GAM gives CaLa2SbN (space group #123) a DOS within ~0.4 eV of EF of 1.005 states/eV per atom.

AM05 predicts that Sr2Au4Zn3Ga (space group C222) has a DOS within ~0.4 eV of EF of 0.407 states/eV per atom.

GGA-PBEsol predicts that Li incorporated on the Co sublattice (Li_Co) in delafossite PtCoO2 (substituted fraction x = 1/7) has a DOS within ~0.4 eV of EF of 0.576 states/eV per atom.

HSE gives Pd incorporated on the Ni sublattice (Pd_Ni) (11-fold site) in Ni2Sn (space group #194) (substituted fraction x = 1/24) a DOS within ~0.4 eV of EF of 0.397 states/eV per atom.

r2SCAN+rVV10 predicts that a neutral missing Co atom (v_Co) (site 2 of 2) in Co3In2O8 (space group #12) (calculated in a cell of 26 atoms) has a DOS within ~0.4 eV of EF of 0.261 states/eV per atom, a near-EF spin polarization of -89.45 %, a total magnetization of the cell of 5 μB and a largest local magnetic moment (spin contribution) of 0.931 μB.

HSE gives a neutral C interstitial in La2AuGa7 (space group P-4m2) (30-atom cell) a DOS within ~0.4 eV of EF of 0.237 states/eV per atom.

vdW-DF-C09 gives a neutral Zn vacancy in La13Zn2 (space group P-1) (30-atom cell) a DOS within ~0.4 eV of EF of 1.486 states/eV per atom.

HSE gives Cu substituting for Ir in Mo3Ir (space group Pm-3n) (1 in 8) a DOS within ~0.4 eV of EF of 0.800 states/eV per atom.